Within r2SCAN meta-GGA, the (010) face of orthorhombic Si1 Y3 (Pnma, No. 62) (4.5 Å thick) is found to have an average distance from each atom to its closest neighbor of 2.885 Å, a slab thickness d between the centres of the outermost atoms of 3.371 Å and a min. internuclear distance of 2.847 Å. Within r2SCAN meta-GGA, the (101) surface of ScTiAg4 (P4/mmm) (12.8 Å film) is found to have an average distance from each atom to its closest neighbor of 2.823 Å, a slab thickness d between the centres of the outermost atoms of 11.77 Å and a min. internuclear distance of 2.800 Å. The (110) face of tetragonal Ga4 Ir3 Pt1 (P4/mmm, No. 123) (6.2 Å thick) was studied in r2SCAN meta-GGA, where its average distance from each atom to its closest neighbor equals 2.586 Å, its slab thickness d between the centres of the outermost atoms equals 4.553 Å and its min. internuclear distance equals 2.512 Å. Within r2SCAN meta-GGA, the (100) face of tetragonal Ag1 Ba1 Sn1 (P4/nmm, No. 129) (7.3 Å thick) is found to have an average distance from each atom to its closest neighbor of 3.007 Å, a slab thickness d between the centres of the outermost atoms of 5.147 Å and a min. internuclear distance of 2.803 Å.